Ca4Pd7Au6 in Im-3m, #229 | r²SCAN | bulk modulus K 103 GPa
HgVBr3 in P-1, #2 | r²SCAN+U+rVV10 | average volume per atom 31.5 Å³ per atom
LaNpO4(OH)2 in P-1, #2 | r²SCAN shifted to the HSE06 gap + spin-orbit coupling | zero-frequency electronic refractive index 1.96 | optical dielectric constant 3.84 | n at 589 nm 2.02 | Δn(λ → ∞) 0.258 | birefringence at 589 nm 0.283 | V_d 20
(NH4)2SrFe(CN)6·2H2O in C2/c | r²SCAN+rVV10 | calculated E_g (direct) 4.69 eV
NaCo2F6 in C2/m | r²SCAN+U | effective density of states for holes at T = 300 K 2.1e+21 cm⁻³ | valence-band separation E_v1 − E_v2 within the VBM spin channel 0.97 eV | energy distance to the opposite-spin VBM 1.30 eV
C6H10O3N2·H2O in P1 | HSE | calculated E_g 5.95 eV
ScNiAs in P63mc, #186 | r²SCAN | Im ε_inter at ħω = 3 eV 15 | Im ε_inter at ħω = 5 eV 9.4
Sr2In3Bi3 in Pmmm | r²SCAN+rVV10 | Im ε_inter at ħω = 0.5 eV 90 | Im ε_inter at ħω = 0.75 eV 75 | Im ε_inter at ħω = 1 eV 57 | Im ε_inter at ħω = 1.25 eV 41 | Im ε_inter at ħω = 1.5 eV 30 | Im ε_inter at ħω = 2 eV 20
Au2Al2Bi in I4/mmm | r²SCAN | Im ε_inter at ħω = 3 eV 13 | Im ε_inter at ħω = 5 eV 4.9
BaAgVS4 in P21/m, #11 | r²SCAN+rVV10 | Ag 4d orbital occupancy per atom 9.8 | barycentre of the filled part of the Ag 4d band referenced to the valence band edge E_v -3.28 eV | Ba 5p orbital occupancy per atom 6.0 | barycentre of the filled part of the Ba 5p band referenced to the valence band edge E_v -12.70 eV | V 3d orbital occupancy per atom 3.8 | barycentre of the filled part of the V 3d band referenced to the valence band edge E_v -2.83 eV
CuAl2 in I4/mmm, #139 | r²SCAN | unscreened free-carrier plasma energy ħω_p 10.28 eV | smallest principal Drude plasma energy ħω_p 10.16 eV | lowest bulk plasmon energy 16.35 eV | plasmonic quality factor −ε_1/ε_2 at 633 nm 1.8 | solar-weighted absorptance of an optically thick sample 14 % | daylight transmittance of a 10 nm film 19 %
La6InSn2 in P-62m, #189 | r²SCAN | μ_In -0.09 Bohr magnetons | μ_Sn -0.07 Bohr magnetons
Cs3Sr2PaTe6 in C2/m | r²SCAN+rVV10 | average Bader volume per Cs atom 41.2 Å3 | average Bader volume per Sr atom 21.0 Å3 | average Bader volume per Pa atom 22.4 Å3 | average Bader volume per Te atom 53.1 Å3
LiV2O5 in Pnma, #62 | r²SCAN+U | Pugh ratio (K/G) 2.06 | speed of longitudinal sound waves 6.00 km s⁻¹ | shear wave velocity 3.26 km s⁻¹ | average sound velocity 3.64 km s⁻¹ | characteristic Debye temperature Θ 479 K | minimum lattice thermal conductivity 1.4 W/mK
LuZnPO in R-3m, #166 | r²SCAN | ab-plane hole mass 0.34 mₑ | hole effective mass along [001] 5.0 mₑ
Sr2CeN2Cl2 in I4/mmm, #139 | r²SCAN shifted to the HSE06 gap | calculated absorption onset relative to the band gap 0.38 eV | energy at which direct absorption first reaches 10 per micrometre 3.44 eV | direct-transition absorption coefficient α(589 nm) 0.00 per μm | ideal solar cell efficiency η (thickness L = 0.5 μm, direct absorption) 4.3 %
Ca6La2Mn7CrO24 in P-1 | r²SCAN+U | minimum Mn–O interatomic distance 1.87 Å | minimum Cr–O interatomic distance 1.97 Å | minimum Ca–O interatomic distance 2.30 Å | minimum La–O interatomic distance 2.41 Å
NaAc2TaS6 in R-3, #148 | r²SCAN+rVV10 | average volume per atom 23.8 Å³ per atom
MgPd6Pt2 in P42/mnm, #136 | r²SCAN | partial DOS of Pd 4d states at E_F per eV and Pd atom 1.06 | partial DOS of Pt 5d states at E_F per eV and Pt atom 1.34
Sr5Mg2Zn in Pbam, #55 | r²SCAN (remark: metallic, and in good metals electrons carry most of the heat) | Pugh ratio (K/G) 1.55 | speed of longitudinal sound waves 3.36 km s⁻¹ | shear wave velocity 1.98 km s⁻¹ | average sound velocity 2.19 km s⁻¹ | characteristic Debye temperature Θ 192 K | minimum lattice thermal conductivity 0.35 W/mK
Fr2KScBr6 in Fm-3m, #225 | r²SCAN+rVV10 | electron DOS effective mass 8.2 mₑ | effective DOS N_c (T = 300 K) 5.8e+20 cm⁻³ | energy separation between the two lowest conduction bands 0.00 eV | effective mass of a hole (m*_h) 2.3 mₑ | valence-band density-of-states effective mass 8.3 mₑ | effective density of states for holes at T = 300 K 6e+20 cm⁻³
Na3RuO4 in C2/m | r²SCAN | electron DOS effective mass 9.9 mₑ | effective DOS N_c (T = 300 K) 7.8e+20 cm⁻³ | energy difference from the first conduction band to the next with the same spin 0.01 eV | effective mass of a hole (m*_h) 23 mₑ | valence-band density-of-states effective mass 12 mₑ | effective density of states for holes at T = 300 K 1.1e+21 cm⁻³
C12H12Br2MnN4O2 in C2/c | r²SCAN + spin-orbit coupling | orbital moment of Mn with magnetisation in the [−0.76 −0.03 1] direction 0.005 Bohr magnetons | orbital moment of Mn with magnetisation in the [−0.05 1 0] direction 0.001 Bohr magnetons
CrCo2Ir in Cmcm | r²SCAN | d(log moment)/d(log volume) 1.59 | bulk modulus B 191 GPa
Sr3Pt4Ga2 in C2/m, #12 | r²SCAN | calculated E_g 0.00 eV
NiOF3 in P-1 | r²SCAN+U+rVV10 shifted to the HSE06 gap | zero-frequency electronic refractive index 1.89 | optical dielectric constant 3.58 | n at 589 nm 2.24 | Δn(λ → ∞) 0.554 | birefringence at 589 nm 1.134 | energy at which direct absorption first reaches 1 per micrometre 2.33 eV
CrIr2Pd in R-3m, #166 | r²SCAN | absolute value of eQV_zz/h at the palladium nucleus 19.0 MHz | highest NQR transition frequency for Pd 5.61 MHz
NaRuMo2O8 in C2/m, #12 | r²SCAN+U | ΔH_f -1.80 eV per atom
Ba3Ca5 in R-3m, #166 | r²SCAN | number of interstitial electrons per formula unit 0.26
C28H16Br4N4 in P-1, #2 | r²SCAN+rVV10 shifted to the HSE06 gap | zero-frequency electronic refractive index 2.06 | optical dielectric constant 4.24 | n at 589 nm 2.23 | Δn(λ → ∞) 0.632 | birefringence at 589 nm 0.822 | V_d 6.0
Ti4NbN4 in I4/m, #87 | r²SCAN | free-carrier plasma frequency 3.69 eV | rms Fermi velocity ⟨v_F²⟩^(1/2) 3.65 ×10⁵ m/s | product of electrical resistivity ρ and carrier mean free path λ 14.6 ×10⁻¹⁶ Ω m² | smallest principal plasma frequency 2.77 eV | highest plasma frequency ω_p in any direction 4.07 eV | ρλ product along the best axis 12.3 ×10⁻¹⁶ Ω m²
LiLuW2O8 in P2/c, #13 | r²SCAN | ΔH_f -2.74 eV per atom